Calculated properties

When SnPb3S2Se2 in Pmm2 (uniaxial strain ε = +1.5% along [100]) is calculated with HSE06, the cell length a is 4.316 Å, the unit-cell edge length b is 6.043 Å, the lattice constant c is 8.516 Å, the crystallographic density Dx is 7.194 g/cm3, the avg. NN distance rNN is 2.942 Å and the d_min(Pb–first shell) is 2.962 Å.